Miller's rule for second-harmonic generation (r2SCAN's χ⁽²⁾, scaled to HSE06's gap) predicts that Hf3ZrO8 (P1, #1) has a maximum phase-matched d_eff at 1064 nm of 2.54 pm/V.

r2SCANh predicts that NaGaTeO5 (C2/c) has a magnetization M of 0.00 μB per atom.

r²SCAN predicts that V3Fe3C (Fd-3m, #227) has a calculated band-gap energy of 0.00 eV.

r2SCAN+rVV10 predicts that Ba2CaRh (Immm) (remark: the magnetic order is undecided) has a magnetization M of 0.07 μB per atom.

HSE06 gives PbMnO(BO3) (Pnma, #62) a calculated band-gap energy of 2.35 eV.

r2SCAN's bands fitted to HSE06's (with spin-orbit coupling) gives MgCdTeSe (R3m) a band gap used in the calculation (HSE06 with spin-orbit coupling) of 1.62 eV.

MPB, on r2SCAN+rVV10 with the gap of HSE06 gives Ca4TeSe3 (R3m, #160) a minimum pitch between two waveguides at 633 nm of 1045 nm.

r2SCAN+rVV10 predicts that stibioclaudetite (SbAsO3) (P21/c) has a magnetization M of 0.00 μB per atom.

HSE06 gives Si8Te7Se (R3m, #160) (temperature: 300) a proportion of heat-carrying phonon scattering due to 4-phonon interactions at 300 K (Peierls-Boltzmann equation, HSE06 hybrid functional) of 8.7 % and a phonon mean free path at which the normalized cumulative κL reaches 0.5 (BTE with HSE06, T = 300 K) of 28.9 nm.

r²SCAN gives Ni19Ge12 (C2, #5) a magnetization M of 0.00 μB per atom.

perturbation theory (r2SCAN) gives Y6TeO12 (R-3, #148) an optical dielectric constant (AMSET input) of 3.9.

r²SCAN predicts that Ba2HfSnO6 (Fm-3m, #225) has an enthalpy of formation of -3.08 eV atom⁻¹.

r²SCAN predicts that a (100)-oriented surface of La2Pd2Al (Immm, #71) has a work function φ of 2.21 eV.

Meep, on r2SCAN with the gap of HSE06 predicts that Nb2Sb4O11 (P-1, #2) has a metalens zone efficiency at 532 nm of 49.5 %.

Boltzmann equation in r2SCAN+U predicts that chromium(IV) oxide (Pnma, #62) (remark: without scattering by electrons or spins) has a ratio of the largest to the smallest principal lattice thermal conductivity at 300 K in r2SCAN with a Hubbard U correction of 2.96, a smallest principal value of the r2SCAN+U lattice thermal conductivity tensor at 300 K of 13.75 W/mK and a directionally averaged κL at 300 K (BTE, r2SCAN+U) of 24.04 W/mK.

r²SCAN predicts that a (102)-oriented surface of Cd3ZnS4 (I-42m, #121) has a surface energy σ of 0.47 J m-2.